Computed values

We ran DD-PBE0 on HSE06 geometries on Nb on Sn's site next to a vacancy of Sn in rutile SnO2 (space group P42/mnm) (charge -2, spin 1/2, about C1 symmetry, nucleus: Sn with 6 O at 2.06 to 2.07 Å, 3.56 Å from the atom with the most spin) (remark: the isotropic part lacks core polarization) and found that its isotropic ¹¹⁹Sn hyperfine coupling constant A_iso is 22.6 MHz and its ¹¹⁹Sn dipolar hyperfine coupling T (A∥ = a_iso + 2T) is -0.86 MHz.